In4Ga4Se7Te [Pm], O_i⁰ center, 32-atom supercell, referenced to the pure elements by MACE-MPA-0+D3(BJ) (machine-learned potential) -> formation enthalpy -2.35 eV
4H-Ag [P63/mmc], Ga_Ag center (site 2 of 2), 6.25% Ga doping by r2SCAN -> unit cell dimension a 2.896 Å, lattice parameter c 9.466 Å, doped-site bond distance d_avg, averaged over the 12 nearest neighbours 2.889 Å, ΔV/V (per-atom volumes) -0.689 %
TiRuRhAl [F-43m], Ga_Al center, 1 in every 8 substituted by PBEsol -> substitution energy E_sub 0.51 eV
TiCu6GeSe8 [I-4m2], V_Se⁰ center (next to 3 Cu and 1 Ti), 32-atom supercell by r2SCAN -> electronic DOS in a window of about ±0.4 eV centered on the Fermi energy 0.429 states/eV per atom
ScAgGa, (100) surface slab, ~9 Å slab cut parallel to {11-20} of the hexagonal parent structure, with Au occupying the outermost Ag sites by AM05 -> work function 4.17 eV
KNaTaNbO6 [Pmmm] by HSE06 -> mean interatomic distance between tantalum and its 6 nearest neighbouring atoms 1.982 Å
Au5Cu2 [C2/c] by EAM (force field) -> cell volume per atom 15.0 Å³ per atom
hexagonal U2N3, (0001) slab, d_slab = 11.3 Å by PBEsol+SOC -> electronic DOS in a window of about ±0.2 eV centered on the Fermi energy 1.301 states/eV per atom, highest spin magnetic moment among all atomic sites 1.288 μB, max. abs. orbital moment on a single atom 1.304 μB
Ga4SeS3 [C2/m] by HSE06+D3 -> theoretical band gap 2.45 eV
Ru8Si3Ge9 [P1] by r2SCAN -> density ρ 8.630 g/cc, mean nearest-neighbour (NN) spacing 2.386 Å, unit cell dimension a 5.693 Å, cell parameter along the b axis 5.712 Å, lattice parameter c 9.152 Å, mean interatomic distance between germanium and its 2 nearest neighbouring atoms 2.413 Å
CdZn2Se3, V_Zn⁰ center in a sheet, 36-atom supercell by HSE06 -> theoretical width of the largest electronic gap close to E_F 3.075 eV
KRh2P2 [I4/mmm], (101) surface, 3.7 Å film by vdW-DF-cx -> theoretical band gap 0.00 eV